According to rev-vdW-DF2, the adsorbate reaction HBr* + O* ⟶ OH* + Br* on the (110) surface of molybdenum has a breaking Br-H bond distance at the TS of 1.51 angstrom, a forming H-O bond distance at the TS of 1.94 angstrom, a TS imaginary mode frequency with a frozen slab (absolute value) of 92 cm-1, a Bader charge on the adsorbate in the transition state (net) of -1.11 e and a ΔE_ZPE‡ for the forward reaction of 0.00 eV.